{"formula": "InGaZnO4 (amorphous, quench rate = 3 K/ps)", "case": "O atom (neighbours Ga at 1.83 Å (which has 4 O), Zn at 1.89 Å (4 O), Ga at 2.00 Å (4 O), In at 2.65 Å (6 O); 2.06 Å from the defect) at an O vacancy (charge +2; the missing O was bonded to 2 Ga and 1 Zn; nearest metals Ga at 1.9 Å, Zn at 1.9 Å, Ga at 2.0 Å, Zn at 3.2 Å and Zn at 3.3 Å)", "xc": "r²SCAN ΔSCF", "remark": "not checked against measurements; a learned potential made the glass; without the cell's charged background, about 0.2 eV higher per unit of positive charge", "oxygen 1s core-level binding energy minus its mean value in the film without defects [eV]": 0.61}